DFT results

Task: estimate the r2SCAN+rVV10 result for boron- and gadolinium-codoped wurtzite AlN, with 12.5% and 12.5% of cation sites occupied, respectively (unstressed, disorder represented by a single Al36B6Gd6N48 quasirandom cell).
Answer: mean Z* of N normal to the c axis -2.65 e and mean Born effective charge of nitrogen parallel to the c axis -2.77 e

Task: estimate the r2SCAN+rVV10 result for one nitrogen atom on defect-free free-standing hexagonal bilayer SiO2 (remark: r2SCAN+rVV10 missed the one such barrier measured).
Answer: transition-state energy ETS for penetration (isolated-atom reference) 0.18 eV and energy relative to ½ N2 (at the transition state for passing through) 4.96 eV

Task: estimate the RPBE//r2SCAN+rVV10 result for the reaction 1/2 H2(g) → H(surface) on bare TiN(100) following hydrogen adsorption, 2.8 × 10¹⁴ cm⁻² H added (cell area 0.71 nm²) (remark: not checked against measurements).
Answer: average ΔE of reaction over the coverage range from zero to the present coverage 0.38 eV and average reaction energy from 1.4 per nm² to this coverage 0.44 eV

Task: estimate the transition-state theory on ωB97M(2)//PBE0-D3(BJ) result for the gas-phase reaction TiH4 + NH3 → TiH3(NH2) + H2 (remark: not checked against measurements; the reactants first form a complex; the barrier from the reactants' complex may be much higher).
Answer: log10(k′/s⁻¹), with k′ the pseudo-first-order rate constant at 100 Pa co-reactant and 400 °C 6.7

Task: estimate the DFT (LDA) result for a 5-layer stack of MoS2 in AbA BcB CbC BcB CbC stacking (stacking listed bottom to top, anions in uppercase) (remark: not checked against measurements).
Answer: change in average atomic-site electrostatic potential from layer 1 to layer 2 (numbered from the bottom up) -68.6 mV, change in average atomic-site electrostatic potential from layer 2 to layer 3 (numbered from the bottom up) -2.6 mV, change in average atomic-site electrostatic potential from layer 3 to layer 4 (numbered from the bottom up) 0.0 mV and change in average atomic-site electrostatic potential from layer 4 to layer 5 (numbered from the bottom up) -12.9 mV

Q: What does scalar-relativistic LDA give for an isolated neutral Li–Au atom pair (pair energy minus the sum of the isolated-atom energies, lowest state found) (remark: not checked against measurements)?
A: The E_int at R = 0.125 Å is 9757.4 eV, the E_int at R = 0.15 Å is 6925.9 eV, the E_int at R = 0.2 Å is 3830.1 eV, the E_int at R = 0.25 Å is 2348.3 eV, the E_int at R = 0.3 Å is 1545.9 eV and the E_int at R = 0.35 Å is 1059.2 eV.

Q: What does HSE06 ΔSCF on r2SCAN+rVV10 geometries give for a C atom (bonded to 2 H, C and Si) of gaseous trichloro(propyl)silane (Si(nPr)Cl3) (isolated-molecule calculation)?
A: The C 1s BE (vs. E_vac, one-point calibration to experiment) is 290.67 eV and the carbon 1s core-electron binding energy shift (ΔCEBE) from C bonded to 4 H in gaseous CH4 is -0.17 eV.

Task: estimate the HSE06 on r2SCAN+rVV10 geometries result for a free-standing (100) film of 6 cation layers cut from antipolar orthorhombic (Pbca) ZrO2 (indexed on a 10.1 × 5.3 × 5.1 Å cell, with 1 H2O taken up on each face per 27 Å² cell) (remark: not checked against measurements; sensitive to the arrangement of H).
Answer: unsigned vacuum potential jump ΔV_vac between opposite faces 0.00 eV and change in ionization potential relative to the bare film (from the bulk VBM, averaged over both surfaces) -0.71 eV